First-principles data

| crystal | symmetry | theory | result |
|---|---|---|---|
| C12H12Cu2N8 | P21/c | r2SCAN+rVV10 | principal EFG component V$_{zz}$ at the Cu site 14.0 ×10²¹ V/m²; electric field gradient asymmetry η at the copper nucleus 0.03; abs(C$_Q$) for Cu 74.6 MHz; highest Cu NQR frequency 37.3 MHz |
| Cr$_2$Si$_2$Y | I4/mmm, tetragonal | DFT (r2SCAN) | principal EFG component V$_{zz}$ at the Si site 1.90 ×10²¹ V/m²; electric field gradient asymmetry η at the silicon nucleus 0.00 |
| CoHfIn | P$\bar{6}$2m, hexagonal | DFT (r2SCAN) | principal EFG component V$_{zz}$ at the Hf site 9.52 ×10²¹ V/m²; electric field gradient asymmetry η at the hafnium nucleus 0.46; abs(C$_Q$) for Hf 776 MHz; highest Hf NQR frequency 163 MHz; principal EFG component V$_{zz}$ at the In site 7.37 ×10²¹ V/m²; electric field gradient asymmetry η at the indium nucleus 0.21 |
| BiO$_4$Y | C2/c, monoclinic | DFT (r2SCAN) | principal EFG component V$_{zz}$ at the Y site -4.12 ×10²¹ V/m²; electric field gradient asymmetry η at the yttrium nucleus 0.11; principal EFG component V$_{zz}$ at the Bi site -19.7 ×10²¹ V/m²; electric field gradient asymmetry η at the bismuth nucleus 0.00; abs(C$_Q$) for Bi 201 MHz; highest Bi NQR frequency 33.4 MHz |
| Rb2TlVI6 | R-3 | r2SCAN+U+rVV10 | principal EFG component V$_{zz}$ at the Rb site 1.94 ×10²¹ V/m²; electric field gradient asymmetry η at the rubidium nucleus 0.00; abs(C$_Q$) for Rb 6.25 MHz; highest Rb NQR frequency 3.12 MHz; principal EFG component V$_{zz}$ at the Tl site 4.95 ×10²¹ V/m²; electric field gradient asymmetry η at the thallium nucleus 0.00 |
| Mg5Ag | R32 | DFT (r2SCAN) | principal EFG component V$_{zz}$ at the Ag site 0.72 ×10²¹ V/m²; electric field gradient asymmetry η at the silver nucleus 0.00 |
| Ce2VWN6 | P21/c | DFT (r2SCAN) | principal EFG component V$_{zz}$ at the V site -1.90 ×10²¹ V/m²; electric field gradient asymmetry η at the vanadium nucleus 0.43; abs(C$_Q$) for V 2.38 MHz; highest V NQR frequency 0.501 MHz; principal EFG component V$_{zz}$ at the W site -6.88 ×10²¹ V/m²; electric field gradient asymmetry η at the tungsten nucleus 0.63 |
| I$_8$In$_2$Ru | C2/m, monoclinic | r2SCAN+rVV10 | principal EFG component V$_{zz}$ at the In site 8.77 ×10²¹ V/m²; electric field gradient asymmetry η at the indium nucleus 0.26; abs(C$_Q$) for In 164 MHz; highest In NQR frequency 27.1 MHz; principal EFG component V$_{zz}$ at the Ru site -2.62 ×10²¹ V/m²; electric field gradient asymmetry η at the ruthenium nucleus 0.57 |
| BBeMoW | Amm2, orthorhombic | DFT (r2SCAN) | principal EFG component V$_{zz}$ at the Be site 0.07 ×10²¹ V/m²; electric field gradient asymmetry η at the beryllium nucleus 0.10; abs(C$_Q$) for Be 0.089 MHz; highest Be NQR frequency 0.045 MHz; principal EFG component V$_{zz}$ at the B site 0.09 ×10²¹ V/m²; electric field gradient asymmetry η at the boron nucleus 0.54 |
| Ag$_6$Al$_3$Sr$_2$ | R$\bar{3}$c, rhombohedral | DFT (r2SCAN) | principal EFG component V$_{zz}$ at the Sr site 1.98 ×10²¹ V/m²; electric field gradient asymmetry η at the strontium nucleus 0.00; abs(C$_Q$) for Sr 14.6 MHz; highest Sr NQR frequency 2.44 MHz; principal EFG component V$_{zz}$ at the Ag site 10.3 ×10²¹ V/m²; electric field gradient asymmetry η at the silver nucleus 0.72 |
| Ag$_2$AuCa$_4$In | R$\bar{3}$m, rhombohedral | DFT (r2SCAN) | principal EFG component V$_{zz}$ at the In site -1.51 ×10²¹ V/m²; electric field gradient asymmetry η at the indium nucleus 0.00; abs(C$_Q$) for In 28.2 MHz; highest In NQR frequency 4.70 MHz |
| GaGdO$_{12}$Rb$_2$Si$_4$ | C2/c, monoclinic | DFT (r2SCAN) | principal EFG component V$_{zz}$ at the Gd site 23.2 ×10²¹ V/m²; electric field gradient asymmetry η at the gadolinium nucleus 0.41; abs(C$_Q$) for Gd 713 MHz; highest Gd NQR frequency 366 MHz; principal EFG component V$_{zz}$ at the Ga site 2.77 ×10²¹ V/m²; electric field gradient asymmetry η at the gallium nucleus 0.48 |
| lithium metatantalate (LiTaO$_3$) | P2$_1$3, cubic | DFT (r2SCAN) | principal EFG component V$_{zz}$ at the Li site 0.04 ×10²¹ V/m²; electric field gradient asymmetry η at the lithium nucleus 0.00; abs(C$_Q$) for Li 0.038 MHz; highest Li NQR frequency 0.019 MHz; principal EFG component V$_{zz}$ at the Ta site -22.1 ×10²¹ V/m²; electric field gradient asymmetry η at the tantalum nucleus 0.00 |
| AlH5 | P2/m | r2SCAN+rVV10 | principal EFG component V$_{zz}$ at the Al site -1.04 ×10²¹ V/m²; electric field gradient asymmetry η at the aluminum nucleus 0.02; abs(C$_Q$) for Al 3.70 MHz; highest Al NQR frequency 1.11 MHz |
| Ce$_2$CuNi$_3$Si$_4$ | P$\bar{4}$m2, tetragonal | DFT (r2SCAN) | principal EFG component V$_{zz}$ at the Cu site -0.87 ×10²¹ V/m²; electric field gradient asymmetry η at the copper nucleus 0.08; abs(C$_Q$) for Cu 4.61 MHz; highest Cu NQR frequency 2.31 MHz |
| Ta4NbSn2 | R-3m | DFT (r2SCAN) | principal EFG component V$_{zz}$ at the Nb site -10.2 ×10²¹ V/m²; electric field gradient asymmetry η at the niobium nucleus 0.00; abs(C$_Q$) for Nb 79.0 MHz; highest Nb NQR frequency 13.2 MHz; principal EFG component V$_{zz}$ at the Sn site 1.51 ×10²¹ V/m²; electric field gradient asymmetry η at the tin nucleus 0.00 |
| CoMn$_3$P$_2$ | Pmc2$_1$, orthorhombic | DFT (r2SCAN) | principal EFG component V$_{zz}$ at the Co site 2.22 ×10²¹ V/m²; electric field gradient asymmetry η at the cobalt nucleus 0.07; abs(C$_Q$) for Co 22.5 MHz; highest Co NQR frequency 4.82 MHz |
| Co$_6$Mn$_5$Ru | Cmmm, orthorhombic | DFT (r2SCAN) | principal EFG component V$_{zz}$ at the Ru site 0.88 ×10²¹ V/m²; electric field gradient asymmetry η at the ruthenium nucleus 0.93; abs(C$_Q$) for Ru 9.84 MHz; highest Ru NQR frequency 2.63 MHz |
| Br$_6$NaTcTl | P$\bar{3}$1c, trigonal | r2SCAN+rVV10 | principal EFG component V$_{zz}$ at the Na site 0.30 ×10²¹ V/m²; electric field gradient asymmetry η at the sodium nucleus 0.04; abs(C$_Q$) for Na 0.757 MHz; highest Na NQR frequency 0.379 MHz; principal EFG component V$_{zz}$ at the Tl site -0.27 ×10²¹ V/m²; electric field gradient asymmetry η at the thallium nucleus 0.30 |
| F$_8$PaRbTl$_2$ | I$\bar{4}$m2, tetragonal | DFT (r2SCAN) | principal EFG component V$_{zz}$ at the Rb site -2.54 ×10²¹ V/m²; electric field gradient asymmetry η at the rubidium nucleus 0.00; abs(C$_Q$) for Rb 8.21 MHz; highest Rb NQR frequency 4.11 MHz; principal EFG component V$_{zz}$ at the Pa site 0.57 ×10²¹ V/m²; electric field gradient asymmetry η at the protactinium nucleus 0.00 |
| AgS$_3$SnY | Pnma, orthorhombic | DFT (r2SCAN) | principal EFG component V$_{zz}$ at the Ag site -7.60 ×10²¹ V/m²; electric field gradient asymmetry η at the silver nucleus 0.85; principal EFG component V$_{zz}$ at the Y site -5.75 ×10²¹ V/m²; electric field gradient asymmetry η at the yttrium nucleus 0.97; principal EFG component V$_{zz}$ at the Sn site -11.1 ×10²¹ V/m²; electric field gradient asymmetry η at the tin nucleus 0.20 |
| Sb$_4$Sc$_5$Te | I4/m, tetragonal | r2SCAN+rVV10 | principal EFG component V$_{zz}$ at the Sb site -1.35 ×10²¹ V/m²; electric field gradient asymmetry η at the antimony nucleus 0.08; abs(C$_Q$) for Sb 17.8 MHz; highest Sb NQR frequency 5.33 MHz; principal EFG component V$_{zz}$ at the Te site -1.44 ×10²¹ V/m²; electric field gradient asymmetry η at the tellurium nucleus 0.00 |
| InNbTa | I4mm, tetragonal | DFT (r2SCAN) | principal EFG component V$_{zz}$ at the Ta site 5.29 ×10²¹ V/m²; electric field gradient asymmetry η at the tantalum nucleus 0.00; abs(C$_Q$) for Ta 406 MHz; highest Ta NQR frequency 86.9 MHz; principal EFG component V$_{zz}$ at the Nb site 2.17 ×10²¹ V/m²; electric field gradient asymmetry η at the niobium nucleus 0.00 |
| In$_2$PdY | Cmcm, orthorhombic | DFT (r2SCAN) | principal EFG component V$_{zz}$ at the Y site 4.90 ×10²¹ V/m²; electric field gradient asymmetry η at the yttrium nucleus 0.87; principal EFG component V$_{zz}$ at the Pd site 3.19 ×10²¹ V/m²; electric field gradient asymmetry η at the palladium nucleus 0.82; abs(C$_Q$) for Pd 50.9 MHz; highest Pd NQR frequency 13.9 MHz |